r²SCAN+rVV10 gives ZrVSe4 (C2/m) a bulk modulus B_0 of 35 GPa.
r2SCAN gives SmFeSb3 (Pbcm) a Sb 5p electron count per atom (filled states) of 3.5 and an occupied Sb 5p band center relative to the Fermi level of -3.07 eV.
r2SCAN gives ScTaB4 (Immm, no. 71) a second-order elastic constant C11 of 637 GPa, a second-order elastic constant C12 of 57.9 GPa, a second-order elastic constant C13 of 127 GPa, a second-order elastic constant C22 of 652 GPa, a second-order elastic constant C23 of 116 GPa and a second-order elastic constant C33 of 460 GPa.
r2SCAN gives ScIr2Ga (P4/mmm, no. 123) a shear modulus of elasticity of 75.9 GPa, a modulus of elasticity of 203 GPa, a negative ratio of transverse to axial strain of 0.34, a calculated density of 13.8 g/cc, an incompressibility K of 207 GPa and a universal elastic anisotropy (A_U) of 1.4.
r2SCAN gives CaMgAuAl (C2/m) a wavelength at the reflectance minimum of 580 nm and a dip reflectance of 56 %.
r2SCAN predicts that NaTlP2O6 (C2/c, no. 15) has a Bader partial charge averaged over Na sites of 0.92 e, a Bader partial charge averaged over Tl sites of 0.85 e, a Bader partial charge averaged over P sites of 3.83 e and a Bader partial charge averaged over O sites of -1.57 e.
r2SCAN predicts that Sr2Zn2In3 (Cmcm) has a plasma energy ħω_p of 3.17 eV, a Fermi-surface rms average of v_F of 4.36 ×10⁵ m/s, a ρ_0λ product of 23.6 ×10⁻¹⁶ Ω m², a minimum plasma energy ħω_p of 2.63 eV, a largest principal value of ω_p of 3.78 eV and a ρλ product along the best axis of 16.7 ×10⁻¹⁶ Ω m².
r²SCAN shifted to the HSE06 gap + SOC predicts that LuSb2O4I (P4/mmm, no. 123) has a zero-frequency electronic refractive index of 2.61, a clamped-ion dielectric permittivity ε(∞) of 6.82, a refractive index at 589 nm of 2.93, a static electronic birefringence of 0.101, an optical anisotropy Δn (589 nm) of 0.058 and an optical absorption edge at 1 μm⁻¹ (direct transitions only) of 1.85 eV.
r2SCAN gives SrGa2Ge2O8 (P21/c) a second-order elastic constant C46 of -2.6 GPa.
r2SCAN gives YZnIn (Imm2, no. 44) a Bader partial charge averaged over Y sites of 1.55 e, a Bader partial charge averaged over Zn sites of -0.64 e and a Bader partial charge averaged over In sites of -0.91 e.
r2SCAN gives Y2AuSi3 (Fmmm, no. 69) a formation enthalpy of -0.85 eV per atom.
r²SCAN+rVV10 gives TlSrCl3 (Cmcm, no. 63) a Bader partial charge averaged over Tl sites of 0.76 e, a Bader partial charge averaged over Sr sites of 1.62 e and a Bader partial charge averaged over Cl sites of -0.79 e.
r2SCAN predicts that PaCo2Ni (P4/mmm, no. 123) has a J_s of 0.14 T and a spin polarization at the Fermi level of -83 %.
r²SCAN+rVV10 gives C8H6FNO (P21, no. 4) a formation enthalpy of -0.28 eV per atom.
r2SCAN predicts that ScMnGe (P-62m) has a magnetization M of 0.00 μB per atom.
r2SCAN gives ScFeCo2C (P4/mmm, no. 123) a principal EFG component V_zz at the Sc site of 0.81 ×10²¹ V/m², an EFG asymmetry (Sc) of 0.00, a Sc NQCC (absolute value) of 4.33 MHz, a max. NQR freq. (Sc) of 0.928 MHz, a principal EFG component V_zz at the Fe site of -3.99 ×10²¹ V/m² and an EFG asymmetry (Fe) of 0.00.